Formula & Symmetry & Functional & Remark & Bulk over shear modulus & Longitudinal sound speed [km/s] & Transverse sound speed [km/s] & Mean sound speed [km/s] & Debye temperature [K] & Minimum lattice thermal conductivity [W/(m K)] \\
\hline
C$_{6}$H$_{20}$Br$_{2}$N$_{2}$O$_{2}$ & No. 2 & r2SCAN+rVV10 & - & 2.21 & 3.80 & 2.02 & 2.26 & 326 & 1.0 \\
ordered Cd$_{0.5}$Zn$_{0.5}$Se & No. 156 & r2SCAN+rVV10 & - & 3.02 & 3.92 & 1.88 & 2.11 & 214 & 0.50 \\
K$_{2}$ZnCr$_{2}$O$_{8}$·2H$_{2}$O & No. 15 & r²SCAN & - & 1.92 & 4.56 & 2.53 & 2.82 & 365 & 1.0 \\
YCoIn$_{4}$Ga & No. 123 & r²SCAN & metallic, and in good metals electrons carry most of the heat & 1.80 & 4.23 & 2.39 & 2.66 & 287 & 0.66 \\
Mg$_{2}$V$_{3}$O$_{8}$ & No. 12 & r2SCAN+U & - & 2.60 & 7.46 & 3.76 & 4.22 & 573 & 1.7 \\
K$_{3}$NaMo$_{2}$O$_{8}$ & No. 164 & r²SCAN & - & 1.94 & 4.07 & 2.25 & 2.51 & 291 & 0.72 \\
MgRuAs & Pnma & r²SCAN & metallic, and in good metals electrons carry most of the heat & 2.56 & 5.51 & 2.80 & 3.13 & 369 & 0.97 \\
RbTlO$_{2}$ & No. 166 & r²SCAN & - & 2.92 & 3.91 & 1.89 & 2.13 & 247 & 0.65 \\
ZrPd$_{5}$Ga$_{2}$ & No. 139 & r²SCAN & metallic, and in good metals electrons carry most of the heat & 3.12 & 4.90 & 2.32 & 2.61 & 314 & 0.86 \\
La$_{2}$Pd$_{4}$CuGa$_{3}$ & No. 115 & r²SCAN & metallic, and in good metals electrons carry most of the heat & 6.47 & 3.92 & 1.40 & 1.59 & 177 & 0.52 \\
IrPdGa$_{2}$ & No. 123 & r²SCAN & metallic, and in good metals electrons carry most of the heat & 3.49 & 4.54 & 2.07 & 2.33 & 286 & 0.82 \\
C6H13CdNO9 & P21, monoclinic & r2SCAN+rVV10 & - & 2.86 & 4.30 & 2.10 & 2.36 & 342 & 1.1 \\